According to r2SCAN-D4//ωB97X-D3(BJ), the gas-phase dissociation WCl5(OEt) → WCl4(OEt) + Cl (remark: not checked against measurements) has an energy required to break the bond at T = 0 K of 2.66 eV.
At the r2SCAN-D4//ωB97X-D3(BJ) level, the gas-phase dissociation GeCl(OEt) → GeCl + OEt (remark: not checked against measurements; a structure keeps a stray imaginary mode) shows an energy required to break the bond at T = 0 K of 3.75 eV.